First-principles data

## NH2/NH-terminated amorphous Si3N4 (4.3 NH2/nm², 4.3 NH/nm²), reaction N-[C3H7Cl2Si]* + MoO2Cl2 → N-MoOCl2(O[C3H7Cl2Si])* at a full inhibitor layer of trichloro(propyl)silane (bound by Si(nPr)Cl3 + H* → SiC3H7Cl2* + HCl; 2.6 per nm²), 1.16 nm² cell
rev-vdW-DF2//r2SCAN+rVV10 results
remark: not checked against measurements; its edge-sharing tetrahedra may be unusually reactive; one patch of a glass that a learned potential made; the slab has a lower form; the top may be a constrained point on the way into the layer
TS energy relative to separated reactants: 1.80 eV
activation barrier from the adsorbed state: 2.25 eV

## non-crystalline Al2O3 with 7.2 surface OH groups per square nanometer, reaction [C4H7O2]* + Mo(CO)6 → [C4H7O2]Mo(CO)5* + CO at a full inhibitor layer of butanoic acid (bound by nPrCOOH + OH* → C4H7O2* + H2O; 4.5 per nm²), less one molecule per cell,, 1.11 nm² cell
ωB97M-V//r2SCAN+rVV10 results
remark: not checked against measurements; an unconfirmed saddle; one patch of a glass that a learned potential made; the reference layer relaxed to a lower form; the slab has a lower form
TS energy relative to separated reactants: 0.62 eV
activation barrier from the adsorbed state: 1.60 eV

## hydrogenated amorphous silicon carbonitride (SiCN:H) with 39% H (modelled as Si36N22C28H54), reaction Si-H + H2S → Si-SH + H2 of one molecule with one Si-H bond, at one 1.5 Å bond picked as typical, with the attacked Si bonded to 1 H, 1 N and 2 C, and the leaving H to 1 Si
r2SCAN+rVV10 results
remark: barely checked against measurements; the glass is a bond-switching model; probably about 0.2 eV too low, to judge by coupled cluster on molecules
reaction barrier measured from the free molecule and the empty glass: 1.69 eV
E_act with respect to the molecule's most favorable state next to the bond: 2.16 eV

## methylated amorphous SiO2 with 2.8 Si-CH3/nm² and 1.4 OH/nm² (model of SiOCH), reaction [CO2]H* + RuO4 → [CO2]ORuO2(OH)* at a full inhibitor layer of HCOOH (bound by HCOOH + OH* → CHO2* + H2O; 1.4 per nm²), less one molecule per cell,, 1.45 nm² cell
ωB97M-V//r2SCAN+rVV10 results
remark: not checked against measurements; one patch of a glass that a learned potential made; the slab may have a lower form
TS energy relative to separated reactants: 0.64 eV
activation barrier from the adsorbed state: 1.20 eV
reaction energy from the separated reactants to the adsorbed products: -3.20 eV

## bare Ru(0001) slab, reaction [C6H13S]* + HfCp(NMe2)3 → NMe2* + [C6H13S]Hf(C5H5)(NMe2)2 (HfCp(NMe2)3 = (cyclopentadienyl)tris(dimethylamido)hafnium) at a full inhibitor layer of hexanethiol (bound by HexSH → C6H13S* + ½ H2; 5.7 per nm²), less one molecule per cell,, 1.57 nm² cell
optB88-vdW//r2SCAN+rVV10 results
remark: not checked against measurements; from a constrained structure, not a true saddle
TS energy relative to separated reactants: 5.34 eV
activation barrier from the adsorbed state: 6.33 eV

## amorphous HfO2 with 6.7 OH per nm², reaction O-H* + Hf(MeCp)2Me2 → O-Hf(MeCp)2Me* + CH4 (Hf(MeCp)2Me2 = dimethylbis(methylcyclopentadienyl)hafnium) at a full inhibitor layer of aniline (bound by aniline + OH* → C6H6N* + H2O; 4.2 per nm²), less one molecule per cell,, 1.19 nm² cell
optB88-vdW//r2SCAN+rVV10 results
remark: not checked against measurements; a surface atom is drawn up, over an unknown barrier; an unconfirmed saddle; one patch of a glass that a learned potential made
TS energy relative to separated reactants: 0.98 eV
activation barrier from the adsorbed state: 2.03 eV
inhibitor-induced shift in transition-state energy (inhibited minus uninhibited surface, each at its best site): 1.57 eV

## bare TiN(100), reaction MoO2Cl2 → MoO2Cl* + Cl* at a full inhibitor layer of ethanethiol (bound by EtSH → C2H5S* + ½ H2; 5.0 per nm²), less one molecule per cell,, 1.78 nm² cell
rev-vdW-DF2//r2SCAN+rVV10 results
remark: not checked against measurements; from a constrained structure, not a true saddle; its electronic state is in doubt; the inhibitors move aside, over an unknown barrier
TS energy relative to separated reactants: -1.87 eV
activation barrier from the adsorbed state: 0.58 eV
inhibitor-induced shift in transition-state energy (inhibited minus uninhibited surface, each at its best site): 1.38 eV

## bare W(110), reaction [C2H5O]* + Hf(NMe2)4 → NMe2* + [C2H5O]Hf(NMe2)3 (Hf(NMe2)4 = tetrakis(dimethylamido)hafnium) at a full inhibitor layer of ethanol (bound by EtOH → C2H5O* + ½ H2; 6.7 per nm²), 1.48 nm² cell
optB88-vdW//r2SCAN+rVV10 results
remark: not checked against measurements; an inhibitor lifts off the surface, over an unknown barrier; an unconfirmed saddle
TS energy relative to separated reactants: 1.66 eV
activation barrier from the adsorbed state: 2.58 eV

## bare Cu(111) slab, reaction Hf(OtBu)4 → Hf(OtBu)3* + OtBu* (Hf(OtBu)4 = tetrakis(tert-butoxo)hafnium) at a full inhibitor layer of pyridine (bound by pyridine → C5H4N* + ½ H2; 4.7 per nm²), less one molecule per cell,, 1.48 nm² cell
rev-vdW-DF2//r2SCAN+rVV10 results
remark: not checked against measurements; a surface atom is drawn up, over an unknown barrier; from a constrained structure, not a true saddle
TS energy relative to separated reactants: 2.87 eV
activation barrier from the adsorbed state: 3.66 eV
inhibitor-induced shift in transition-state energy (inhibited minus uninhibited surface, each at its best site): 3.22 eV